Simulation summary

| formula | space group | case | method | result | measured |
|---|---|---|---|---|---|
| PdTeO3 | #11 | ε_biax = +1% in the (001) plane | DFT-HSE06 | calculated minimum vertical band gap 2.528 eV; median energy of optical excitations 7.117 eV | - |
| alpha-Bi2O3 | P21/c | +3% biaxial strain in the (001) plane | DFT-r2SCAN | calculated minimum vertical band gap 2.975 eV | unstrained Bi2O3 (β, tetragonal, P-421c): band gap 2.58 eV |
| Mg8TiSi3O16 | #6 | - | PBEsol+U | calculated minimum vertical band gap 4.627 eV | - |
| La6AgAuO12 | #12 | -4.5% biaxial (001) strain at constant perpendicular cell length | DFT-HSE06 | calculated minimum vertical band gap 2.941 eV; strain-induced change in total energy 76.81 meV/atom; mean biaxial stress (tension positive) -19.41 GPa | - |
| RaSrBiSbO6 | #216 | - | DFT-HSE06 | calculated minimum vertical band gap 4.026 eV | - |
| S | Pnnm | +1.5% biaxial strain in the (001) plane | GW (G0W0 from r2SCAN) | calculated minimum vertical band gap 3.953 eV | - |
| C10H12N2 | #2 | - | HSE06+D3(BJ) | calculated minimum vertical band gap 4.075 eV | - |
| BaSeCl | #12 | lattice fixed to that of BaSCl | sX-LDA | calculated minimum vertical band gap 2.472 eV | - |